DFT results

Q: What does PBEsol on r2SCAN+rVV10 geometries give for free-standing HfO2(111) (rhombohedral R3 parent phase, thickness of 5 cation layers) (indexed on a 5.1 × 5.1 × 5.1 Å cell, with 4 H2O taken up on each face per 44 Å² cell, faces named by its polarization as cut) (remark: the same calculation in r2SCAN+rVV10 missed its lab check; the film left that phase as it relaxed, and what it became depends on the search; rough, as the bare film leaves this phase)?
A: The total-energy change on adsorption per H2O added to the pristine slab (negative if stabilizing) is -1.116 eV.

Task: estimate the r2SCAN on r2SCAN+rVV10 geometries result for a slab model of the orthorhombic Pca21 ZrO2 (111) surface (free-standing, 5 cation layers) (polar axis ∥ c, double-sided H2O adsorption at 4 per 46 Å² per face) (remark: the same calculation in r2SCAN+rVV10 missed its lab check; includes the effect of the field from its faces' net charge).
Answer: total-energy change on adsorption per H2O added to the pristine slab (negative if stabilizing) -1.121 eV

Task: estimate the HSE06 on r2SCAN+rVV10 geometries result for a free-standing (100) film of 2 cation layers cut from polar orthorhombic (Pca21) Hf0.5Zr0.5O2 (polar axis c, Hf and Zr in alternate planes, with 2 H2O taken up on each face per 26 Å² cell) (remark: the same calculation in r2SCAN+rVV10 missed its lab check; rough, as the bare film leaves this phase).
Answer: total-energy change on adsorption per H2O added to the pristine slab (negative if stabilizing) -0.992 eV